Simulation summary

1. the intermediate in the aqueous cleavage of the Zn-O bond of Zn(OH)(H2O)2-OIn(OH)2(H2O) (a cluster model of an oxide of In, Ga, Zn or Sn, such as IGZO or ITO) by HF with H3O⁺, 3 further explicit waters, etchant at 1 mol/L, its parts already together, a path on which the metal first binds the new group; at this point: with the bond whole and a new group other than water on the metal: B3LYP-D4/C-PCM angle between the newly formed bond and the leaving-group bond 92 °